crystalline TaZrN$_2$/a-ZrO$_2$ interface by r²SCAN with HSE06 band edges (remark: a learned potential made the glass; doubtful) => φ$_{Bp}$ 3.656 eV
HfZr on amorphous SiO2 by r²SCAN with HSE06 band edges (remark: a learned potential made the glass; doubtful) => φ$_{Bp}$ 5.706 eV
IrNb/a-ZrO$_2$ interface by r²SCAN with HSE06 band edges (remark: a learned potential made the glass; doubtful) => φ$_{Bp}$ 3.702 eV
Y$_3$Pt/a-HfO$_2$ interface by r²SCAN with HSE06 band edges (remark: a learned potential made the glass; doubtful) => φ$_{Bp}$ 4.595 eV
a-Ge$_{0.9}$Be$_{0.1}$O$_{1.9}$ gate dielectric on 4H-SiC by r²SCAN with hybrid band edges (remark: a learned potential made the glass) => valence band offset (barrier for holes) 3.519 eV
a-BeMgO$_2$ gate dielectric on GaN by r²SCAN with hybrid band edges (remark: a learned potential made the glass) => valence band offset (barrier for holes) 1.523 eV
amorphous Ta0.8Y0.2O2.3 on GaN by r²SCAN with hybrid band edges (remark: a learned potential made the glass) => valence band offset (barrier for holes) 1.093 eV
CdRu on amorphous Al2O3 by r²SCAN with HSE06 band edges (remark: a learned potential made the glass; doubtful) => φ$_{Bp}$ 4.471 eV
largely disordered AlZn/a-Al$_2$O$_3$ interface, interfacial oxygen 2 nm⁻² by r²SCAN with HSE06 band edges (remark: a learned potential made the glass; doubtful) => φ$_{Bp}$ 4.819 eV
a-Al$_{0.9}$Ga$_{0.1}$O$_{1.5}$ gate dielectric on GaN by r²SCAN with hybrid band edges (remark: a learned potential made the glass) => valence band offset (barrier for holes) 1.305 eV
crystalline MgMo/a-ZrO$_2$ interface by r²SCAN with HSE06 band edges (remark: a learned potential made the glass; doubtful) => φ$_{Bp}$ 4.238 eV
a-Hf$_{0.6}$Mg$_{0.4}$O$_{1.6}$ gate dielectric on GaN by r²SCAN with hybrid band edges (remark: a learned potential made the glass) => valence band offset (barrier for holes) 1.296 eV